Computed values

ScCr2W3 (space group Cm) | DFT-r2SCAN | ρ: 12.91 g/cm³ | average nearest-neighbour interatomic distance: 2.606 Å | unit cell dimension a: 10.00 Å | b: 3.066 Å | c lattice constant: 6.185 Å | β (conventional cell): 108.2 degrees
cubic gallium(III) phosphide, As dopant on a Ga site, 1 in 16 | DFT (LDA) | calculated maximum gap around the Fermi energy: 0.537 eV | calculated E_LUMO − E_HOMO: 0.537 eV [experiment: GaP (F-43m): band gap 2.24 eV (p-type)]
Rh2Co5Ni (space group R3m) | DFT-PBEsol | electronic DOS in a window of about ±0.2 eV centered on the Fermi energy: 1.256 states/eV per atom | spin polarization near the Fermi level: -33.38 % | highest spin moment of any atom: 1.809 Bohr magnetons
LaRh2Si2 (space group I4/mmm), (100) facet, 6.1 Å film | DFT-PBEsol | electronic DOS in a window of about ±0.2 eV centered on the Fermi energy: 0.746 states/eV per atom
TaIrNiZn (space group I-4m2), (100) facet, 3.9 Å film | MVS | electronic DOS in a window of about ±0.2 eV centered on the Fermi energy: 0.434 states/eV per atom
Zr3In2Al (space group P4/mmm) | DFT-r2SCAN | bulk modulus B: 103 GPa
Ca2MnV2O8 (space group C2/m) | DFT-r2SCAN | E_f: -2.80 eV per atom
YSc2Pd4Zn (space group R-3m) | DFT-r2SCAN | electronic DOS in a window of about ±0.2 eV centered on the Fermi energy: 0.652 states/eV per atom
InAl3Sb4 (space group Cm) | DFT-PBEsol | volume: 30.6 Å³ per atom
Sc4Rh8Zn2CdGa (space group I4/mmm) | BEEF-vdW | electronic DOS in a window of about ±0.4 eV centered on the Fermi energy: 0.427 states/eV per atom
Ti5Rh4Pt (space group P4/mmm), (101) facet, 8.6 Å film | PET-OMat-S (machine-learned potential) | E_surf: 2.10 J/m2
RbAgCdSe2 (space group I-4m2) | DFT-PBEsol | Hill shear modulus: 12.74 GPa | Young's modulus (Voigt–Reuss–Hill average): 33.23 GPa | ν_VRH: 0.304 | polycrystalline longitudinal sound velocity: 2.788 km/s | aggregate shear-wave velocity V_S: 1.479 km/s | elastic Debye temperature θ_D: 165.2 K